{"formula": "Nb4InB2P", "sg": "P-6m2", "xc": "LDA", "density of states N(E) averaged over approximately EF ± 0.2 eV [states/eV per atom]": 0.232}
{"formula": "EuLaPt2Zn2", "sg": "#164", "xc": "PBEsol+U", "density of states N(E) averaged over approximately EF ± 0.2 eV [states/eV per atom]": 0.591, "spin polarization near the Fermi level [%]": 2.17, "max. atomic spin moment ms [Bohr magnetons]": 6.712}